| formula | space group | theory | net magnetization [μ_B/atom] |
|---|---|---|---|
| FeTa₄P | No. 124 | r²SCAN | 0.00 |